| formula | case | functional | remark | length of the shortest adsorbate-to-surface N-Au bond [Å] |
|---|---|---|---|---|
| pyridine adsorbed on bare Au(111) | coverage 0.86 per nm², intact | rev-vdW-DF2 | the real surface's reconstruction is left out | 2.34 |